Calculated properties

| compound | space group | case | theory | remark | result | lab value |
|---|---|---|---|---|---|---|
| water-solvated HNO3 | - | singlet, protonated at O; ligand, in any protonation state: nitrate | ωB97M-V/SMD//B3LYP-D4 with 12 explicit outer waters | a structure keeps a stray imaginary mode; a species often fell apart among outer waters | average combined charge of the outer solvating waters in the intrinsic atomic orbital scheme 0.17 e | - |
| the reaction CHCCHCHCHC* → CCHCHCHC* + CH* on Ru/Si-terminated CsCl-type RuSi(110) | - | - | rev-vdW-DF2 | the barrier may be too low, as DFT didn't follow the whole path | C–C separation in the transition state of the bond undergoing scission 2.05 angstrom; abs(ν_imag) at the TS, rigid slab 284 cm-1; net charge on the adsorbate at the saddle point (Bader partitioning) -2.90 e; ZPE correction to the forward barrier -0.09 eV | - |
| the gas-phase dissociation InCl3(NHMe2) → InCl3 + HNMe2 | - | - | r²SCAN-D4//ωB97X-D3(BJ) | not checked against measurements | BDE at 0 K 1.51 eV | - |
| cubic Au | Fm-3m, no. 225 | substitutional Zn on the Au site at the (111) intrinsic stacking fault | r²SCAN (VASP) | - | defect relaxation volume away from the fault, in the bulk-like region -3.0 Å^3 | - |
| gaseous La(OH)3 | - | name: trihydroxolanthanum | binary-encounter-Bethe (BEB) theory on Hartree-Fock orbitals with an ωB97M-V threshold | not checked against measurements; Hartree-Fock's electronic state may differ from DFT's | total cross section for ionization by electron impact at 100 eV 10.5 Å²; total cross section for ionization by electron impact at 200 eV 8.86 Å²; total cross section for ionization by electron impact at 500 eV 5.43 Å²; total cross section for ionization by electron impact at 1000 eV 3.35 Å² | - |
| SiCl3I* on Si-terminated HfSi(210) (cell axes b < c < a) | - | - | optB88-vdW//rev-vdW-DF2 | the same calculation in rev-vdW-DF2 missed its lab check on binding energies; an adsorbate has partly split | Gibbs free energy change on adsorption (harmonic) at 200 °C and 10 Pa -0.96 eV; Gibbs free energy change on adsorption (harmonic) at 300 °C and 10 Pa -0.71 eV; Gibbs free energy change on adsorption (harmonic) at 400 °C and 10 Pa -0.46 eV | - |
| polar orthorhombic (Pca21) HfO2 with Y on 6.25% of the cation sites and compensating vacancies on 1.56% of the O sites | - | (001) film at -3% biaxial strain, one quasi-random Hf30Y2O63 cell | LDA | not checked against measurements | average clamped static dielectric constant 19.9; κ along the surface normal of the film (static, fixed strain) 21.7; ε_∞ (mean) 5.12; long-axis (a) static dielectric constant, strain-clamped 17.3; clamped static relative permittivity along b 20.6; ε_c at fixed strain (static, polar axis) 21.7 | - |
| elementary step *SiI3OC(CH3)(CHC(CH3)(O)) → *acac + *SiI3 over Si-terminated RhSi(011) (MnP-type cell with b < a < c) | - | acac: acetylacetonate | r²SCAN+rVV10//rev-vdW-DF2 | the same calculation in rev-vdW-DF2 missed its lab check; only an estimate, as no saddle converged; a reactant or product has no intact minimum; further bonds break past the saddle | E_a,app (from the gas-phase reactant) -2.07 eV | - |
| reaction MoOCl4* + H* → MoOCl3* + HCl* on Si-terminated Mo3Si(110) | - | - | rev-vdW-DF2 | the saddle is only one stage's, and another may be higher; DFT didn't follow the whole path | Mo-Cl bond length in the transition state (breaking bond) 2.73 angstrom; Cl–H distance in the transition state, forming bond 1.66 angstrom; abs(ν_imag) at the TS, rigid slab 871 cm-1; net charge on the adsorbate at the saddle point (Bader partitioning) -1.25 e; ZPE correction to the forward barrier -0.13 eV | - |
| reaction RhCp(CO)2* → Rh(CO)2* + (Cp)* on Rh(111) precovered with 5.7 NH per nm² | - | surface cell area 1.57 nm² | optB88-vdW//rev-vdW-DF2 | the same calculation in rev-vdW-DF2 missed its lab check on clean surfaces' barriers; the barrier may be too high, as the path starts above the reactants' lowest state; DFT didn't follow the whole path; the clean surface's value is doubtful; it binds differently on the clean surface | change in apparent activation energy relative to the clean surface, both measured from the gas phase 1.25 eV | - |
| H adatom overlayer on Mo(111) | - | surface cell area 1.2 nm² | RPBE//rev-vdW-DF2 | - | ΔE_f per adsorbate at 0.8 nm^-2 vs. H2(g), mean -0.47 eV; ΔE_f per adsorbate at 2.5 nm^-2 vs. H2(g), mean -0.49 eV; ΔE_f per adsorbate at 5.8 nm^-2 vs. H2(g), mean -0.51 eV; ΔE_f per adsorbate at 8.3 nm^-2 vs. H2(g), mean -0.46 eV; ΔE_f per adsorbate at 11.6 nm^-2 vs. H2(g), mean -0.41 eV; ΔE_f per adsorbate at 14.1 nm^-2 vs. H2(g), mean -0.38 eV | - |
| cubic RuAl | Pm-3m, no. 221 | - | r2SCAN | not checked against measurements | bulk ballistic conductance per unit area along [10-1] at 300 K 1.36 ×10¹⁵ S/m² | - |
| gas-phase proton-transfer reaction MoF6 + H2O2 → Mo(OOH)F5 + HF | - | - | PW6B95-D3(BJ)//ωB97X-D3(BJ) | the same calculation in ωB97M-V missed its lab check on transition metals' reaction enthalpies | reaction enthalpy ΔH_r (298 K) -6.1 kJ mol⁻¹ | - |
| W(110) with a terrace Br density of 3.5 per nm² | - | etch step *WBr2 + *Br → WBr3(g) (the W is an adatom, and takes Br from the terrace), 1.13 nm² surface cell | rev-vdW-DF2//r²SCAN+rVV10 | not checked against measurements; the open-shell product is less sure | reaction energy with the separated products as the final state 6.83 eV; desorption energy (E_des) of the gas-phase product 5.98 eV | - |
| wurtzite Al0.75Sc0.25N with 8.33% B on the cation sublattice | - | zero stress, single Al32Sc12B4N48 SQS, homogeneous polarization switching via the nonpolar h-BN-like phase | r2SCAN | - | half of the polarisation reversal 2P_s along the c-axis 122.6 μC/cm2 | - |
| isolated system of two neutral tin atoms | - | state: lowest found, energy reference: free atoms | scalar-relativistic PBE0 | not checked against measurements | pair interaction energy at an interatomic distance of 0.8 Å 708.2 eV; pair interaction energy at an interatomic distance of 0.9 Å 452.6 eV; pair interaction energy at an interatomic distance of 1 Å 287.6 eV; pair interaction energy at an interatomic distance of 1.1 Å 182.2 eV; pair interaction energy at an interatomic distance of 1.2 Å 115.9 eV; pair interaction energy at an interatomic distance of 1.3 Å 74.44 eV | - |
| Cl2/a-Si3N4 (4.3 NH2 nm⁻², 4.3 NH nm⁻²) | - | associative (non-dissociative) adsorption at 0.86 nm⁻² | r²SCAN+rVV10 | one small patch, and a learned potential made the glass; the surface is metastable, as it has a lower form | deformation energy of the surface 0.25 eV; deformation energy of the adsorbate 0.51 eV; adsorbate-slab interaction energy, excluding deformation energies -1.81 eV; E_ads,nl (nonlocal dispersion part of the adsorption energy) -0.23 eV; adsorption-induced change in zero-point energy 0.03 eV; top harmonic vibrational wavenumber of the adsorbate 283 cm-1 | - |
| CoSi2 | Fm-3m | free-standing 2.45 nm thick (111) film, 24 atomic layers, both faces Si-terminated and cut 0.77 Å above the next Co layer, 300 K, current along [10-1], by projection on atomic spheres | r2SCAN | - | layer-resolved ballistic conductance fraction (layer 1 from the top, Si plane) 2.2 %; layer-resolved ballistic conductance fraction (layer 2 from the top, Co plane) 12.0 %; layer-resolved ballistic conductance fraction (layer 3 from the top, Si plane) 1.5 %; layer-resolved ballistic conductance fraction (layer 4 from the top, Si plane) 1.3 %; layer-resolved ballistic conductance fraction (layer 5 from the top, Co plane) 9.3 %; layer-resolved ballistic conductance fraction (layer 6 from the top, Si plane) 1.3 % | - |
| gas-phase reaction In(OEt)3 + H2S → In(OEt)2(SH) + EtOH | - | - | r²SCAN-D4//PBE0-D3(BJ) | not checked against measurements | ΔrH(298 K) -58.5 kJ mol⁻¹ | - |
| reaction HCOOH* → HCO* + OH* on Ru(0001) precovered with 1.3 PhEt per nm² | - | 1.59 nm² cell, PhEt: ethylbenzene | rev-vdW-DF2 | this method missed its lab check on clean surfaces' barriers | transition-state energy relative to the adsorbed reactant 0.18 eV | - |
| a vacancy of O at the 180° domain wall on (100) in polar orthorhombic (Pca21) HfO2 | - | with the tetragonal pattern reversed and the polar layers in register, charge +2, defect at (0.25, 0.75, 0.25) of the non-polar parent's cell, 3-fold O site, one defect per 51 Å² of wall | LDA on r²SCAN+rVV10 geometries | not checked against measurements; uncorrected for its images' field, which can attract the wall | magnitude of the defect energy difference between the two domains 0.001 eV | - |
| the gas-phase dissociation WO2H(OiPr) → W(O)H(OiPr) + O | - | - | r²SCAN-D4//ωB97X-D3(BJ) | not checked against measurements | BDE at 0 K 7.64 eV | - |
| germanium (100) surface in the 2×1 reconstruction with one hydrogen atom at each end of every dimer | - | etch step (*Ge)2(*GeH)GeH + NH3(g) → (*Ge)2GeH(NH2) + *GeH2 (NH3 breaking the Ge-Ge dimer bond), 1.28 nm² surface cell | RPBE//r²SCAN+rVV10 | r2SCAN+rVV10 missed its lab check on barriers | activation energy from the adsorbed state 1.03 eV; transition-state energy relative to the separated reactants 1.11 eV; E_a (reverse) 0.32 eV; overall activation barrier ΔE‡ (largest uphill difference between any state and a subsequent one) 1.11 eV | - |
| gas-phase reaction WOF4(NCMe) → WOF4 + MeCN | - | NCMe: acetonitrile | a collision-limit estimate on CCSD(T)//PBE0-D3(BJ) | not checked against measurements | log₁₀ of the upper-bound high-pressure-limit rate coefficient in s⁻¹ at 200 °C 7.8; log₁₀ of the upper-bound high-pressure-limit rate coefficient in s⁻¹ at 300 °C 9.3; log₁₀ of the upper-bound high-pressure-limit rate coefficient in s⁻¹ at 400 °C 10.4 | - |
| (11-20) slab in vacuum with 16 cation layers cleaved from bulk wurtzite GaN (space group P6_3mc) | - | clean surface | r²SCAN+rVV10 | not checked against measurements | surface energy (mean of both faces) 2.2 J/m^2; total energy minus that of bulk wurtzite (B4, P63mc) 244.7 meV per cation; absolute vacuum-level difference between the two surfaces 0.01 eV | - |
| α-quartz SiO2 | P3221 | Al on Si's site next to Al on Si's site, charge -1, spin 1/2, about C1 symmetry, nucleus: Si with 4 O at 1.58 to 1.62 Å, 3.92 Å from the atom with the most spin | DD-PBE0 on HSE06 geometries | the isotropic part lacks core polarization | isotropic hyperfine interaction with the ²⁹Si nucleus 0.36 MHz; ²⁹Si anisotropic hyperfine parameter b (with A∥ = a + 2b) -0.33 MHz | - |
| cubic TiN(375) surface | Fm-3m, no. 225 | unreconstructed, vicinal to N-ended (111), second lowest-energy edge termination in PBEsol at midway chemical potentials, whose least coordinated atom is N with 2 neighbours, stoichiometric | r²SCAN+rVV10 on rescaled PBEsol geometries | not checked against measurements | vacuum work function 6.4 eV | TiN (Fm-3m): work function 3.75 eV |
| Si(001)-(2×1) with SB steps lacking rebonded edge atoms and H passivation away from the reaction site | - | reaction SiH3CH3(g) → SiH2CH3* + H* (dissociative adsorption) at two neighbouring atoms of a step's edge (bare Si and bare Si), 4.73 nm² surface cell | transition-state theory on RPBE//r²SCAN+rVV10 | r2SCAN+rVV10 missed its lab check on barriers; a spin crossing wasn't calculated | log10 of the reaction rate per free site in s⁻¹ from the gas at 1 Torr and 400 °C -1.8; log10 of the reaction rate per free site in s⁻¹ from the gas at 1 Torr and 600 °C -1.0; log10 of the reaction rate per free site in s⁻¹ from the gas at 1 Torr and 800 °C -0.4; log10 of the reaction rate per free site in s⁻¹ from the gas at 1 Torr and 1000 °C 0.1 | - |
| neutral Rh atom interacting with a neutral Ir atom in vacuum | - | classical trajectories on the repulsive branch of the lowest potential curve found, Ir impinging on stationary Rh, laboratory impact energy | scalar-relativistic r²SCAN | not checked against measurements | nuclear contribution to the stopping cross section at 287 eV 638 eV Å²; nuclear contribution to the stopping cross section at 860 eV 1300 eV Å²; nuclear contribution to the stopping cross section at 2868 eV 2620 eV Å²; nuclear contribution to the stopping cross section at 8604 eV 4460 eV Å² | - |
| intermediate in the aqueous oxidation of the Si-Ge bond of Si(GeH3)2F-GeH3 (a cluster model of SiGe) by HO2⁻ | - | 3 further explicit waters, etchant at 1 mol/L, multistep oxidation; at this point: adduct | ωB97M-V/SMD//B3LYP-D4 | - | Wiberg bond index of the Si–Ge bond to the leaving group 0.93; central Si atomic charge (IAO) 0.74 e; IAO charge on the leaving Ge 0.18 e; Wiberg bond order of the new Si–O bond 0.45 | - |
| the gas-phase dissociative electron attachment e⁻ + SnHCl2 → SnCl2⁻ + H | - | - | PBE0-D3(BJ)//ωB97X-D3(BJ) | not checked against measurements | thermodynamic threshold energy at 0 K -0.59 eV | - |
| gas-phase protolysis Al(N(CH3)2)3 + HI → Al(N(CH3)2)2I + HN(CH3)2 | - | - | ωB97X-D3(BJ) | - | length of the newly formed Al–I bond in the first product 2.46 angstrom; MBO of the newly formed Al–I bond in product 1 1.13; Hirshfeld charge q(Al) in the first product 0.52 e; new H–N bond length in the second product 1.01 angstrom; Mayer's bond order for the new hydrogen-nitrogen bond in the second-listed product 0.98 | - |